DFT results

Crystal  Space group  System  Theory  Atomic volume [Å³ per atom]
ZrTiSi2  Pmc21  -  PET-OMat-S (machine-learned potential)  16.5
TiTaO4  P-421m  -1.5% (001) biaxial strain  r2SCAN  11.2